Relaxed structures from a DFT study of perovskite SrHfO3 with 1 In for Hf and 1 interstitial H in 8 formula units; lowest arrangement found, stress-free

They can include metastable forms, forms that only their symmetry keeps from distorting, and reference structures, such as a clean host or a free molecule. Many lattices were held, and may come from another functional. Learned potentials proposed many of the starting structures, and made any amorphous part.

A crystal, started in the perovskite structure (1 H, 7 Hf, 1 In, 24 O and 8 Sr atoms), loosely relaxed in PBEsol with the lattice free:
41
Lattice="8.1661 -0.0147 0.0291 -0.0147 8.2263 -0.0042 0.0291 -0.0042 8.1124" pbc="T T T"
O 5.644 2.277 0.02
O 5.794 5.883 0.023
O 2.347 6.485 0.025
Sr 0.18 0.014 0.147
O 2.507 1.795 0.088
Sr 4.176 8.2 0.094
O 6.274 -0.002 1.722
O 8.158 2.282 1.699
O 0 5.92 1.699
O 2.333 4.131 1.837
Hf 2.019 6.192 2.03
Hf 6.146 6.167 2.031
Hf 6.122 2.047 2.08
Hf 2.058 2.066 2.086
O 1.745 0.004 2.267
O 4.083 6.381 2.34
O 5.951 4.108 2.354
O 4.092 1.865 2.665
Sr 3.926 4.322 3.887
Sr 8.078 4.096 3.959
O 6.564 1.783 4.092
O 1.614 2.355 4.051
O 1.765 5.881 4.065
O 6.429 6.421 4.077
Sr 4.24 8.021 4.191
Sr 0.181 0.036 4.254
H 4.118 2.107 4.443
O 4.172 2.289 5.432
O 4.118 5.893 5.798
O 2.305 8.177 5.753
O 6.507 4.084 5.96
Hf 6.236 2.015 6.134
In 2.051 2.053 6.12
Hf 6.17 6.139 6.125
Hf 2.058 6.17 6.113
O 5.793 8.205 6.279
O 0.022 6.47 6.403
O 1.904 4.156 6.494
O 8.145 1.716 6.558
Sr 3.97 4.135 8.033
Sr 8.12 4.079 8.061

A crystal, started in the perovskite structure (1 H, 7 Hf, 1 In, 24 O and 8 Sr atoms), loosely relaxed in PBEsol with the lattice free:
41
Lattice="8.2144 0.0371 -0.0181 0.037 8.1759 -0.0027 -0.018 -0.0027 8.1195" pbc="T T T"
O 1.625 2.284 0.032
O 4.12 2.321 1.571
O 6.432 4.118 1.653
O 8.226 6.431 1.662
O 2.338 8.185 1.699
Hf 6.175 6.156 1.942
Hf 2.079 2.059 2.018
Hf 6.154 2.076 1.983
Hf 2.062 6.139 1.969
O 4.12 5.905 2.241
O 5.9 0.027 2.267
O 1.816 4.105 2.331
O 0.006 1.803 2.369
Sr 8.073 8.052 3.95
O 2.676 1.868 4.024
O 5.849 2.448 4
Sr 8.121 3.999 3.982
Sr 3.945 4.113 3.959
O 6.491 5.933 3.988
O 1.853 6.501 4.003
Sr 4.04 7.964 3.971
H 3.944 2.074 5.303
O 8.142 1.73 5.566
O 5.813 0.028 5.726
O 1.698 4.143 5.733
O 4.105 5.854 5.746
Hf 6.262 2.051 6.017
Hf 2.041 6.146 6.042
Hf 6.162 6.162 6.031
In 1.906 2.05 6.064
O 4.124 2.338 6.256
O 6.448 4.105 6.334
O 8.194 6.473 6.32
O 2.346 8.146 6.405
O 6.395 1.714 8.043
Sr 4.234 4.221 8.039
Sr 0.178 0.098 8.091
Sr 4.157 0.161 8.055
Sr 0.103 4.236 8.074
O 2.26 5.755 8.079
O 5.769 6.371 8.051

A crystal, started in the perovskite structure (1 H, 7 Hf, 1 In, 24 O and 8 Sr atoms), relaxed in PBEsol with the lattice free:
41
Lattice="8.1927 -0.006 -0.0255 -0.006 8.1728 0.0498 -0.0254 0.0498 8.1403" pbc="T T T"
O 2.386 5.855 0.038
Sr 0.044 0.154 0.135
O 1.693 2.342 0.081
Sr 0.023 4.186 0.197
O 4.121 2.394 1.726
O 0.016 6.329 1.721
O 2.359 8.174 1.807
O 5.859 8.173 1.786
Hf 6.149 2.047 2.044
Hf 6.16 6.125 2.031
Hf 2.083 2.052 2.076
Hf 2.064 6.13 2.056
O 0.014 1.706 2.329
O 6.467 4.088 2.297
O 1.784 4.099 2.368
O 4.115 5.921 2.386
Sr 4.118 7.998 3.871
Sr 4.081 3.986 3.977
O 2.577 1.783 4.085
O 5.716 1.798 4.067
Sr 0.025 4.341 4.143
O 1.764 6.439 4.091
O 6.45 6.416 4.076
Sr 0.043 0.088 4.243
H 3.945 1.733 5.403
O 8.127 2.355 5.528
O 5.79 4.12 5.861
O 2.42 4.176 5.86
O 4.103 6.57 5.923
In 1.904 2.12 6.141
Hf 6.259 2.102 6.076
Hf 2.045 6.181 6.138
Hf 6.146 6.174 6.121
O 6.512 0.045 6.335
O -0.009 5.777 6.344
O 4.123 1.782 6.384
O 1.658 8.178 6.454
Sr 4.054 4.049 7.945
O 6.464 2.341 8.113
O 5.815 5.906 8.149
Sr 4.06 8.048 8.095

A crystal, started in the perovskite structure (1 H, 7 Hf, 1 In, 24 O and 8 Sr atoms), relaxed in r2SCAN+rVV10 with the lattice free:
41
Lattice="8.2029 -0.0058 -0.0197 -0.0058 8.1779 0.0369 -0.0197 0.037 8.1475" pbc="T T T"
O 2.367 5.862 0.027
Sr 0.045 0.137 0.123
O 1.708 2.331 0.07
Sr 0.027 4.182 0.168
O 4.125 2.364 1.726
O 0.016 6.324 1.734
O 2.341 8.175 1.801
O 5.884 8.175 1.789
Hf 6.156 2.045 2.048
Hf 2.065 6.13 2.046
Hf 6.17 6.126 2.028
Hf 2.083 2.049 2.071
O 0.011 1.728 2.33
O 6.453 4.087 2.295
O 1.803 4.097 2.351
O 4.119 5.928 2.354
Sr 4.116 8.005 3.877
Sr 4.087 4 3.979
O 2.546 1.782 4.079
O 5.73 1.802 4.078
Sr 0.03 4.315 4.132
O 1.788 6.426 4.084
O 6.444 6.407 4.074
Sr 0.051 0.076 4.228
H 3.993 1.741 5.429
O 8.145 2.347 5.569
O 5.813 4.113 5.871
O 2.413 4.165 5.865
O 4.113 6.547 5.925
In 1.921 2.106 6.138
Hf 6.275 2.095 6.087
Hf 2.053 6.173 6.133
Hf 6.158 6.168 6.12
O 6.508 0.037 6.339
O -0.004 5.791 6.331
O 4.133 1.788 6.397
O 1.686 8.173 6.436
Sr 4.066 4.047 7.971
O 6.467 2.325 8.124
Sr 4.072 8.058 8.104
O 5.849 5.905 8.151

A crystal, started in the perovskite structure (1 H, 7 Hf, 1 In, 24 O and 8 Sr atoms), relaxed in LDA with the lattice free:
41
Lattice="8.1167 -0.0072 -0.0294 -0.0072 8.1021 0.0535 -0.0293 0.0535 8.0702" pbc="T T T"
O 2.378 5.792 0.041
Sr 0.042 0.165 0.142
O 1.677 2.334 0.083
Sr 0.021 4.156 0.211
O 4.082 2.393 1.713
O 0.015 6.282 1.694
O 2.351 8.106 1.787
O 5.793 8.102 1.755
Hf 6.093 2.03 2.025
Hf 2.045 6.078 2.04
Hf 6.101 6.072 2.012
Hf 2.065 2.035 2.064
O 0.016 1.675 2.31
O 6.423 4.052 2.29
O 1.754 4.064 2.364
O 4.076 5.861 2.383
Sr 4.084 7.923 3.834
Sr 4.043 3.943 3.938
O 5.658 1.768 4.027
O 6.398 6.377 4.042
O 2.572 1.762 4.06
Sr 0.024 4.318 4.122
O 1.734 6.398 4.059
Sr 0.038 0.096 4.218
H 3.873 1.713 5.33
O 8.048 2.334 5.462
O 2.396 4.141 5.799
O 5.726 4.087 5.795
O 4.06 6.526 5.868
Hf 6.191 2.085 6.019
In 1.879 2.108 6.094
Hf 2.022 6.132 6.089
Hf 6.085 6.122 6.071
O 6.453 0.046 6.295
O 4.076 1.765 6.314
O -0.012 5.721 6.303
O 1.634 8.115 6.415
Sr 4.012 4.004 7.863
O 6.402 2.338 8.041
Sr 4.017 7.982 8.015
O 5.741 5.84 8.08
